Hf2ZrC3 (I4/mmm); DFT (LDA); volume: 12.2 Å³/atom
B20 PtAl (P213, #198), under an applied pressure of 3 GPa; DFT-PBEsol; volume: 14.2 Å³/atom